crystal & space group & case & theory & remark & result \\
\hline
clean monoclinic ZrO2(001) & - & ordered monolayer of C6H6O (R-OH → RO* + H*, R = phenyl, H* on a surface anion) & rev-vdW-DF2 & this kind of calculation missed its lab check & coverage Γ with the lowest energy per adsorbed molecule (2.48 or 3.73) 2.48 molecules/nm² \\
elementary step CH3CH(CH3)OH* → CH3CH(CH2)OH* + H* over Mo(110) in the presence of 1.7 adsorbed PhEt molecules per nm² & - & 1.75 nm² cell, PhEt: ethylbenzene & harmonic transition-state theory on rev-vdW-DF2 & this method missed its lab check on clean surfaces' barriers; the search may have missed a lower arrangement of the layer; any barrier to entering the layer is left out; may be too fast, as any rise to the separated fragments isn't counted & log10 of the reactive uptake coefficient at 300 °C, excluding site blocking by the layer -2.9 \\
InP & No. 216 & P-site S in the core of the 90° P-core Shockley partial, Burgers vector 1/6⟨112⟩, line along ⟨110⟩, glide plane (111), core structure: glide set, with the double-period reconstruction, one defect per 16.7 Å of line & HSE06 on r2SCAN geometries & the same calculation in r2SCAN missed its lab check in Si; includes the potential of a charged line, which depends on the cell & E_b to the dislocation (E_b > 0 attractive), E_F − E_VBM = 0.55 eV -0.01 eV; E_b to the dislocation (E_b > 0 attractive), E_F − E_VBM = 1.35 eV 1.14 eV \\
PtAl2 & Fm-3m & fluorite-type structure, in tension along [210], other stresses relaxed & r2SCAN & not checked against measurements; in r2SCAN an instability sets in before the peak & engineering strain at the peak of the tensile stress–strain curve 32.5 % \\
bulk Cu2O & Pn-3m & etch reaction 1/2 Cu2O(s) + H(Me2amd)(g) → Cu(Me2amd)(g) + 0.5 H2O(g) (Me2amd = N,N'-dimethylacetamidinate) & RPBE//r2SCAN+rVV10 & only r2SCAN+rVV10 has a lab check's verdict & overall reaction energy per atom removed 1.94 eV \\
a (001) superlattice of perovskite SrTiO3 and SrHfO3 & - & 3 and 1 cation planes in turn, stress-free, space group Pc, pseudocubic axes a ≤ b & LDA & not checked against measurements; functionals disagree on how polar it is; the cell is polar, so this may be a frozen ferroelectric's response; omits the quantum motion that keeps real SrTiO3 non-polar & ionic polarization calculated from formal charges 3.4 μC/cm² \\
aqueous-phase hydrolysis of the Ge-Si linkage by water in the GeH2F-SiH3 cluster representing SiGe & - & 3 additional explicit water molecules, pure water, associative pathway, not the lowest one found & LC-ωPBE-D3(BJ)/SMD//B3LYP-D4 & this method missed its lab check; rough, as a constrained structure stands in for a saddle; ωB97M-V's barriers for Ge and SiGe are far above those from measured etch rates & largest free energy barrier at 25 °C measured from the reactants or any preceding minimum 175.5 kJ/mol \\
MgO & Fm-3m & interstitial P, charge -1, no free-carrier scattering, 1e20 defects/cm³ & PBEsol (partly with r2SCAN force constants) + T-matrix and Boltzmann transport & the same calculation in r2SCAN missed its lab check on dopants that give free carriers; the defect's scattering is probably a little low & average phonon-defect scattering rate at 2 THz 15 ns⁻¹; average phonon-defect scattering rate at 3 THz 120 ns⁻¹; average phonon-defect scattering rate at 4 THz 430 ns⁻¹; average phonon-defect scattering rate at 6 THz 390 ns⁻¹; average phonon-defect scattering rate at 8 THz 230 ns⁻¹; average phonon-defect scattering rate at 12 THz 320 ns⁻¹ \\
bare Al(111) & - & F atom (in F3S, which has no bond to the surface; bonded to S; F-S 1.68 Å) of reacted SF6 (split into F3S (with no bond to the surface) and 3 × F (on Al)), coverage 0.91 per nm² & r2SCAN ΔSCF on r2SCAN+rVV10 geometries & not checked against measurements; other products may be lower & F 1s BE shift, initial-state part (adsorbate-free surface WF added, reference: F bonded to S in gas-phase SF6) -2.36 eV \\
the reaction AlCpCl* → AlCl* + (Cp)* on Al-terminated NiAl(100) & - & - & RPBE//rev-vdW-DF2 & an adsorbate's ring lies on the surface, and has nearly left its metal & forward barrier E_a,fwd, referenced to the adsorbed reactant 1.05 eV \\
regular O atom (as a self-trapping site) near the interface of SiO2 on Si3N4 & - & a-SiO2 side, 2.5 Å from interface 1, site with 2 Si nearest neighbors & HSE06 & one site in one model; shallow levels aren't counted & most stable charge state over the full E_F range of the a-Si3N4 bandgap 0.00 e \\
In-Zn-O in the amorphous phase (In:Zn at. ratio 1:1) & - & In atom (bonded to 4 O; 3.74 Å from the defect) at an O vacancy (charge 0; the missing O was bonded to 3 In and 1 Zn; nearest metals Zn at 1.6 Å, In at 2.0 Å, In at 2.0 Å, In at 2.9 Å and In at 3.1 Å) & r2SCAN & not checked against measurements; a learned potential made the glass; with the core hole its sign may differ & ΔE_B(In 1s, initial state) with respect to the pristine-film In average -0.07 eV; In 1s binding energy shift in the initial-state approximation, relative to the same atom without the defect -0.07 eV \\
a-WO3 & - & reaction W-O + HF → W-F + H-O of one molecule with one W-O bond, at one 1.71 Å bond picked for a low transition state, with the attacked W bonded to 5 O, and the leaving O to 1 W & r2SCAN on r2SCAN+rVV10 geometries & not checked against measurements; a learned potential made the glass; its cells are open ones, with large voids; the search is unsure in glasses with a metal & initial-state energy (molecule next to the bond) referenced to the free gas and the bare glass -0.45 eV \\
a-HfSiO4 & - & reaction Si-O + CH3OH → Si-OCH3 + H-O of one molecule with one Si-O bond, for one 1.62 Å Si–O bond chosen for a low-energy transition state, attacked Si bonded to 4 O, leaving O bonded to 1 Si and 2 Hf at 93° and 171° to that bond & PBE0-D3(BJ) on r2SCAN+rVV10 geometries & a learned potential made the glass & calculated band gap at Γ of the host cell before the molecule is added 6.72 eV; calculated cell bandgap at the Γ point with the molecule adjacent, prior to reaction 6.86 eV \\
interstitial oxygen near the SiO2/Si(110) heterointerface & - & d = 4.8 Å from interface 1 into the a-SiO2, q = 0: bonded to 2 Si, q = -2: bonded to 2 Si, Fermi level at the valence-band maximum of Si, relative to O2 molecules & r2SCAN & one site in one model; the defect moves or rebonds away from this site; its depth differs with its charge; not checked against measurements & defect formation energy E_f for q = -1 1.55 eV \\
*CHCHO → *CHCO + *H over Ir(100) & - & - & RPBE//rev-vdW-DF2 & not checked against measurements & reaction energy for separately adsorbed reactants and products -0.39 eV \\
In-Zn-O in the amorphous phase (In:Zn at. ratio 1:2) & - & O atom (bonded to 2 In and 2 Zn; 2.83 Å from the defect) at an O vacancy holding one H (charge +1; as H on metal; the missing O was bonded to 2 In and 1 Zn; nearest metals Zn at 1.8 Å, In at 2.0 Å, In at 2.3 Å, In at 3.2 Å and Zn at 3.5 Å) & LAK on r2SCAN geometries & such values missed their lab check; a learned potential made the glass & C_Q(¹⁷O) 3.14 MHz \\
SiTi & No. 62 & point defect V(Ti)⁰ & PBEsol on r2SCAN geometries & not checked against measurements & E_form vs. elemental bulk Ti 3.44 eV \\
amorphous In-Ga-Zn oxide (In:Ga:Zn = 4:1:1) & - & In atom (with a share of the trapped electrons; neighbours O at 2.11, 2.16, 2.36, 2.38 and 2.50 Å; nearest metal In at 2.90 Å; 2.1 Å from the defect) at an O vacancy (charge 0; the missing O was bonded to 3 In; nearest metals In at 1.7 Å, In at 2.1 Å, In at 2.5 Å, In at 3.1 Å and In at 3.1 Å) & LAK ΔSCF on r2SCAN geometries & not checked against measurements; a learned potential made the glass; it may ionize in a larger cell & XPS chemical shift ΔE_b of the In 3d level relative to its mean in the defect-free film -0.25 eV \\
solid Ga2(C9H14N2)2(Me)2 (C9H14N2 has SMILES CC(C)(C)[N-]Cc1ccc[n-]1) & - & molecular crystal, SG C2/c, 4 f.u./primitive cell, hypothetical packing modeled on the Al analog & rev-vdW-DF2 & - & D_calc 1.484 g cm⁻³; lattice repeat distance along the unique axis 15.078 angstrom \\
entrance-channel complex of the gas-phase TaH3Br2 + SiH4 → TaH4Br + SiH3Br exchange reaction & - & total electron spin 0 & ωB97X-D3(BJ) & - & MBO(H–Si) for the additional bond between reactants 1 and 2 0.19; overall charge on the first reactant's atoms by Hirshfeld (stockholder) partitioning -0.19 e \\
Ru replacing Al at the Σ3 (112) symmetric tilt boundary about [1-10] in Cu3Au-type Al3Sc & - & on the most open Al site of the GB, 1 solute/1.64 nm² & r2SCAN & not checked against measurements & segregation energy E_seg (zero: solute substituting in bulk Al3Sc, negative: bound) 0.54 eV \\
the gas-phase addition Mo((CH3)3CN)2(N(CH3)2)2 + SiH4 → MoH(SiH3NC(CH3)3)((CH3)3CN)(N(CH3)2)2 & - & - & PBE0-D3(BJ)//ωB97X-D3(BJ) & not checked against measurements; part of the path wasn't followed, so the barrier may be higher & ΔH‡(298 K) relative to separated reactants on the singlet surface 62.1 kJ/mol \\
AlSc & No. 221 & Zr diffusion by exchange with a vacancy, substitutional on the Sc site, paired with a Sc vacancy, chemical potentials limited by the elemental phases or spontaneous vacancy formation, competing compounds neglected & optB86b-vdW on r2SCAN geometries & the same calculation in r2SCAN missed its lab check; the whole cell distorts, so it may depend on the cell's size; diffusion in real samples may be far faster & Q with thermal equilibrium vacancies (Sc-rich limit) 2.64 eV; Q with thermal equilibrium vacancies (Al-rich limit) 1.69 eV \\